First-principles data

Calculations on Ti₄Zr₄Bi₃Sb (space group Amm2, orthorhombic) with PBEsol (remark: doubtful: the cell and its end members may not have kept one structure) yield a TiZrBi–TiZrSb mixing energy (I4/mmm endmembers as reference) of 3.310 meV per atom.